Calculations on the aqueous conversion of [Bi(C6H5N3)(OH)(H2O)6]²⁺ (distorted dodecahedral, singlet, ligand bound by 1 ring N, protonated at ring N) to [Bi(C6H5N3)(OH)(H2O)4]²⁺ (pentagonal pyramidal, singlet, ligand bound by 1 ring N, protonated at ring N) (balanced by liquid water; ligand, in any protonation state: benzotriazole) with ωB97M-V/SMD//B3LYP-D4 with no outer waters (remark: not checked against measurements) yield a ΔG° at 25 °C of -21.2 kJ/mol.

Calculations on As substituting for Si in β-silicon nitride (charge -2, spin 1/2, about C1 symmetry, nucleus: As with 2 N at 1.88 to 1.91 Å, part of the defect and with the most spin) with PBEsol on HSE06 geometries (remark: this charge is never the stable one; the sign means little, as η is near 1) yield a ⁷⁵As NQCC of 160 MHz.

Calculations on AlN (wurtzite), Be content 12.5% and Sn content 12.5% of cation sites (stress-free, one quasi-random Al36Be6Sn6N48 cell) with r2SCAN (remark: the same calculation in r2SCAN+rVV10 missed its lab check) yield an optical dielectric constant normal to the c-axis of 4.61 and an εzz^∞ (z ∥ c) of 4.86.

Calculations on [Mn(C₄H₄O₆)(H₂O)₃](aq) (octahedral, sextet, ligand bound by 1 alcohol OH and 2 carboxyl O, protonated at alcohol O and coordinated alcohol O; ligand, in any protonation state: L-tartrate) with B3LYP-D4/C-PCM with no outer waters yield a d(O–H) of the most positively charged hydrogen of 0.971 angstrom, a vibrational zero-point energy of 426.9 kJ/mol and a coordination number of Mn of 6.

Calculations on RuO4 adsorbed on a full inhibitor layer of acetic acid (bound by AcOH + OH* → C2H3O2* + H2O; 3.4 per nm²) on amorphous SiO₂ with 4.1×10¹⁴ OH/cm² (1.45 nm² cell, gas at 10 Pa) with transition-state theory on HSE06-D3(BJ)//r2SCAN+rVV10 (remark: not checked against measurements; one patch of a glass that a learned potential made; the slab has a lower form; with estimated vibrations) yield a log₁₀ of the equilibrium fractional surface coverage of the undissociated molecule at 250 °C, reactions excluded of -6.6.

With CCSD(T)//PBE0-D3(BJ), we obtain for the gas-phase reaction SiF4(NH2Me) → SiF4 + MeNH2 (remark: not checked against measurements) a bond dissociation enthalpy, ΔH_298 of 43.7 kJ/mol.

Calculations on an isolated pair of neutral Lu and Au atoms (lowest electronic state found, head-on collision, by centre-of-mass energy) with scalar-relativistic Hartree-Fock (remark: not checked against measurements) yield a turning-point distance for a collision energy of 1000 eV of 0.764 angstrom and a turning-point distance for a collision energy of 3000 eV of 0.581 angstrom.

Calculations on a free-standing (110) film of 10 cation layers cut from rock salt (Fm-3m) MgO (at +2% biaxial strain, bare) with r2SCAN+rVV10 (remark: the same calculation in HSE06 missed its lab check; the k-mesh can miss a band edge) yield a depth of the bulk valence band maximum below the average of the two surface vacuum levels of 5.73 eV.

Calculations on the reaction Si-O + H2O → Si-OH + H-O of one molecule with one Si-O bond in amorphous HfSiO4 (at one 1.62 Å bond picked as typical, with the attacked Si bonded to 4 O, and the leaving O to 2 Si at an angle of 140° to the bond, with the molecule beside it, before it reacts) with r2SCAN+rVV10 (remark: a learned potential made the glass; other bonds change too) yield a Bader charge on the attacked Si atom of 3.26 e, a Bader charge of the leaving oxygen of -1.64 e, a Bader charge on the O atom of the molecule of -1.29 e and an atoms-in-molecules (AIM) net charge of the transferred hydrogen of 0.66 e.

Calculations on the reaction MgBr* + Cl* + HBr(g) → MgBr2* + HCl(g) at a top Mg atom (originally bonded to 5 Cl) on MgCl₂(10-14) (1.56 nm² cell) with rev-vdW-DF2//r2SCAN+rVV10 (remark: not checked against measurements) yield a reaction energy of ligand uptake of 0.02 eV.

With transition-state theory on rev-vdW-DF2//r2SCAN+rVV10, we obtain for tetrakis(dimethylamido)hafnium adsorbed on clean Ru(0001) (1.01 nm² cell) (remark: this method missed its lab check on desorption; crowded by its periodic images) an activation energy of non-dissociative desorption at 250 °C (Arrhenius) of 3.23 eV, a 150 °C rate constant for desorption as the intact molecule, as log10(k/s⁻¹) of -14.8, a 250 °C rate constant for desorption as the intact molecule, as log10(k/s⁻¹) of -7.4, a 350 °C rate constant for desorption as the intact molecule, as log10(k/s⁻¹) of -2.5 and a 450 °C rate constant for desorption as the intact molecule, as log10(k/s⁻¹) of 1.1.

With r2SCAN, we obtain for an O atom (neighbours Ga at 2.00 Å (which has 5 O), In at 2.06 Å (4 O), In at 2.27 Å (5 O), In at 2.31 Å (3 O); 2.82 Å from the defect) at an O vacancy holding one H (charge -1; as H on metal; the missing O was bonded to 4 In; nearest metals In at 1.9 Å, In at 2.4 Å, In at 2.7 Å, In at 2.9 Å and In at 3.5 Å) in a-InGaZnO (In:Ga:Zn = 2:1:1) (remark: not checked against measurements; a learned potential made the glass; it may ionize in a larger cell; metals trap two of the electrons, and in HSE06 such forms are almost never as stable as charge +1; without the cell's charged background, about 0.2 eV higher per unit of positive charge; with the core hole its sign may differ) an initial-state oxygen 1s core-electron binding energy minus its mean value in the film without defects of 0.57 eV and an initial-state ΔBE(O 1s) vs. the same atom without the defect of 0.49 eV.

With r2SCAN ΔSCF on HSE06 geometries, we obtain for a C atom (bonded to 1 O at 1.43 Å and 3 Si at 1.88 to 1.95 Å; bonded to the added O; 0.7 Å into the 4H-SiC from the interface at the C face (000-1) of 4H-SiC) at interstitial O (charge -2; 0.6 Å into the amorphous SiO2 from the interface at the C face (000-1) of 4H-SiC) in a stack of nitrided SiO₂ on the 4H-SiC{0001} faces (remark: atoms' shifts narrowly missed their lab check; one small model of the interface; a lower structure may be missing) a C 1s BE shift (reference: mean peak position inside defect-free 4H-SiC) of 0.56 eV.

With r2SCAN+rVV10, we obtain for the reaction Ru(cymene)(chd) → Ru(cymene)* + chd (Ru(cymene)(chd) = (1,3-cyclohexadiene)(p-cymene)ruthenium) on amorphous Al₂O₃ with 7.2×10¹⁴ OH/cm² (1.11 nm² cell) (remark: one patch of a glass that a learned potential made; other bonds change too; the slab has a lower form) an interatomic distance across the newly formed Ru–O bond in the relaxed product of 2.07 angstrom.

Calculations on the reaction CC(O)O* → CO2* + C* on Mo(321) with rev-vdW-DF2 (remark: this method missed its lab check; the saddle has no imaginary mode on a rigid slab; the barrier may be too low, as DFT didn't follow the whole path) yield an activation barrier relative to the adsorbed reactant of 0.93 eV.

With r2SCAN+rVV10, we obtain for the reaction Mo(cht)(CO)3 → C10H7MoO3* + H* (by C-H scission, on the surface's metal atoms; Mo(cht)(CO)3 = tricarbonyl(cycloheptatriene)molybdenum) at a full inhibitor layer of acetic acid (bound by AcOH → C2H3O2* + ½ H2; 5.6 per nm²) on bare (100) face of TiN (1.78 nm² cell) (remark: not checked against measurements; from a constrained structure, not a true saddle) an ETS relative to the separated reactants of 3.44 eV, a ΔE‡ (from the adsorbed state) of 4.08 eV and a transition-state energy difference between the inhibited and uninhibited surfaces (inhibited − uninhibited, each at its best site) of 4.16 eV.